Sr2NiTiO6 (Fm-3m) / r2SCAN+U / gap slope with pressure: 18.8 meV/GPa / calculated gap slope with log volume: -3.48 eV / calculated least direct gap slope with log volume: -3.48 eV / hydrostatic bulk modulus: 185 GPa